DFT results

LiCa₂AgI₆ in R3 | DFT (LDA) | computed lowest direct band-gap energy E_dir: 2.801 eV
MgPt₂Al in I4/mmm | MACE-MPA-0 (machine-learned potential) | B_0: 161 GPa
CuTl₃Sb₂Te₂ in P4̄m2 | SOGGA | E_form: 0.10 eV per atom
ordered Ga₂CS₀.₅Se₀.₅ in I4̄ | DFT-PBEsol (remark: doubtful: two programs disagree under PBEsol) | E_form: -0.13 eV per atom